First-principles data

## gas-phase dissociative electron attachment e⁻ + Mn(OH)(Me-amd) → Mn(Me-amd) + OH⁻, Me-amd: N,N'-dimethylacetamidinato
r2SCAN-D4//ωB97X-D3(BJ) results
remark: not checked against measurements
thermochemical threshold energy at 0 K: 2.69 eV

## gas-phase ion-pair formation e⁻ + Cu(nacnac)(C2H4) → Cu(C2H4)⁻ (as loosely held pieces) + nacnac⁺ (rearranged) + e⁻, nacnac: N,N'-dimethyl-2,4-pentanediiminato
PBE0-D3(BJ)//ωB97X-D3(BJ) results
remark: not checked against measurements
thermochemical threshold energy at 0 K: 7.94 eV

## gas-phase ion-pair formation e⁻ + LaCl2(OSiMe3) → LaCl2⁺ + OSiMe3⁻ + e⁻
PBE0-D3(BJ)//ωB97X-D3(BJ) results
remark: not checked against measurements
thermochemical threshold energy at 0 K: 8.76 eV

## electron-induced loss of a singly charged chlorine cation from gas-phase HfCl₃(NSi₂H₆) leaving neutral HfCl₂(NSi₂H₆) and 2 free electrons
CCSD(T)//ωB97X-D3(BJ) results
remark: not checked against measurements
thermochemical threshold energy at 0 K: 18.17 eV

## the gas-phase ion-pair formation e⁻ + InMe(NMe2)2 → InMe(NMe2)⁻ + NMe2⁺ (rearranged) + e⁻
r2SCAN-D4//ωB97X-D3(BJ) results
remark: not checked against measurements
thermochemical threshold energy at 0 K: 6.60 eV

## AsH₂⁺ + hmds + 2 e⁻ channel of gas-phase electron-impact ionization of AsH₂(hmds), hmds: bis(trimethylsilyl)amido
r2SCAN-D4//ωB97X-D3(BJ) results
remark: not checked against measurements
thermochemical threshold energy at 0 K: 12.31 eV

## gas-phase dissociative electron attachment e⁻ + Ti(NMe2)3(O2CH) → Ti(NMe2)2(O2CH) + NMe2⁻
ωB97M-V//ωB97X-D3(BJ) results
remark: not checked against measurements
thermochemical threshold energy at 0 K: 2.29 eV

## gas-phase ion-pair formation e⁻ + BCl2(hmds) → BCl(hmds)⁺ + Cl⁻ + e⁻, hmds: bis(trimethylsilyl)amido
PBE0-D3(BJ)//ωB97X-D3(BJ) results
remark: not checked against measurements
thermochemical threshold energy at 0 K: 6.74 eV

## gas-phase dissociative ionization e⁻ + Ir(iPr-amd)(C2H4) → Ir(iPr-amd) + C2H4⁺ + 2 e⁻, iPr-amd: N,N'-diisopropylacetamidinato
PBE0-D3(BJ)//ωB97X-D3(BJ) results
remark: not checked against measurements
thermochemical threshold energy at 0 K: 12.90 eV

## gas-phase ion-pair formation e⁻ + MgCp(NCO) → Mg(NCO)⁺ + Cp⁻ + e⁻
CCSD(T)//ωB97X-D3(BJ) results
remark: not checked against measurements
thermochemical threshold energy at 0 K: 9.64 eV

## gas-phase ion-pair formation e⁻ + AsH2(hmds) → AsH2⁻ + hmds⁺ (rearranged) + e⁻, hmds: bis(trimethylsilyl)amido
r2SCAN-D4//ωB97X-D3(BJ) results
remark: not checked against measurements
thermochemical threshold energy at 0 K: 7.25 eV

## gas-phase dissociative ionization e⁻ + La(iPrCp) → La⁺ + iPrCp + 2 e⁻
CCSD(T)//ωB97X-D3(BJ) results
remark: not checked against measurements; a ground state's spin is unsure; an atom's spin-orbit lowering may be too small
thermochemical threshold energy at 0 K: 9.74 eV